First-principles data

B2C2Sr [I4/mcm] by r2SCAN shifted to the HSE06 gap => refractive index at long wavelengths 3.12, electronic permittivity 9.74, refractive index at 589 nm 2.78, birefringence at long wavelengths 0.852, birefringence at 589 nm 1.227, onset of direct absorption at 1 per μm 1.83 eV
CaCl4Cs2 [I4/mmm] by r2SCAN+rVV10 shifted to the HSE06 gap => refractive index at long wavelengths 1.62, electronic permittivity 2.62, refractive index at 589 nm 1.64, birefringence at long wavelengths 0.007, birefringence at 589 nm 0.007, Abbe number 48
Ba2O8Pt3 [C2/m] by r2SCAN shifted to the HSE06 gap => refractive index at long wavelengths 2.24, electronic permittivity 5.01, refractive index at 589 nm 2.34, birefringence at long wavelengths 0.203, birefringence at 589 nm 0.237, onset of direct absorption at 1 per μm 2.66 eV
ZnMn3O7 [R-3] by r2SCAN+U+rVV10 shifted to the HSE06 gap => refractive index at long wavelengths 2.37, electronic permittivity 5.60, refractive index at 589 nm 2.49, birefringence at long wavelengths 0.315, birefringence at 589 nm 0.362, Abbe number 15
Ca2S4Sn [Cmmm] by r2SCAN+rVV10 shifted to the HSE06 gap => refractive index at long wavelengths 2.27, electronic permittivity 5.16, refractive index at 589 nm 2.44, birefringence at long wavelengths 0.091, birefringence at 589 nm 0.121, onset of direct absorption at 1 per μm 2.30 eV
ordered Mg0.75Hg0.25Po [P-43m] by r2SCAN+rVV10 shifted to the HSE06 gap => refractive index at long wavelengths 2.90, electronic permittivity 8.39, refractive index at 589 nm 3.23, onset of direct absorption at 1 per μm 0.93 eV, computed onset above band gap 0.04 eV, onset of direct absorption at 10 per μm 1.86 eV
Ag2Cl2F4Ir [P-1] by r2SCAN shifted to the HSE06 gap => refractive index at long wavelengths 1.92, electronic permittivity 3.67, refractive index at 589 nm 1.94, birefringence at long wavelengths 0.057, birefringence at 589 nm 0.216, onset of direct absorption at 1 per μm 1.81 eV
Br3OU [C2/m] by r2SCAN+rVV10 shifted to the HSE06 gap => refractive index at long wavelengths 2.10, electronic permittivity 4.40, refractive index at 589 nm 2.21, birefringence at long wavelengths 0.268, birefringence at 589 nm 0.313, onset of direct absorption at 1 per μm 2.87 eV
K2Hf(AsO4)2 [P-3] by r2SCAN shifted to the HSE06 gap => refractive index at long wavelengths 1.63, electronic permittivity 2.67, refractive index at 589 nm 1.65, birefringence at long wavelengths 0.003, birefringence at 589 nm 0.003, Abbe number 51
AlF5Mg [P2_12_12_1] by r2SCAN shifted to the HSE06 gap => refractive index at long wavelengths 1.38, electronic permittivity 1.91, refractive index at 589 nm 1.39, birefringence at long wavelengths 0.004, birefringence at 589 nm 0.004, Abbe number 140
C16H20Cu2MgN2O22 [P-1] by r2SCAN+rVV10 shifted to the HSE06 gap => refractive index at long wavelengths 1.77, electronic permittivity 3.14, refractive index at 589 nm 1.83, birefringence at long wavelengths 0.473, birefringence at 589 nm 0.546, Abbe number 18
Ga2O9Y4 [P2_1/c] by r2SCAN shifted to the HSE06 gap => refractive index at long wavelengths 1.85, electronic permittivity 3.40, refractive index at 589 nm 1.87, birefringence at long wavelengths 0.025, birefringence at 589 nm 0.026, Abbe number 45
Ge2O6VZn [P2_1/c] by r2SCAN+U shifted to the HSE06 gap => refractive index at long wavelengths 1.93, electronic permittivity 3.72, refractive index at 589 nm 1.90, birefringence at long wavelengths 0.064, birefringence at 589 nm 0.031, onset of direct absorption at 1 per μm 1.13 eV
KCeAlS4 [P21/m] by r2SCAN+rVV10 shifted to the HSE06 gap => refractive index at long wavelengths 2.58, electronic permittivity 6.64, refractive index at 589 nm 3.04, birefringence at long wavelengths 0.343, birefringence at 589 nm 0.527, onset of direct absorption at 1 per μm 1.33 eV
SrZn(OH)4·H2O [P-1] by r2SCAN shifted to the HSE06 gap => refractive index at long wavelengths 1.56, electronic permittivity 2.44, refractive index at 589 nm 1.57, birefringence at long wavelengths 0.020, birefringence at 589 nm 0.021, Abbe number 60
InNaRb2Sb2 [Ibam] by r2SCAN+rVV10 shifted to the HSE06 gap => refractive index at long wavelengths 2.80, electronic permittivity 7.82, refractive index at 589 nm 3.51, birefringence at long wavelengths 0.201, birefringence at 589 nm 0.309, onset of direct absorption at 1 per μm 1.71 eV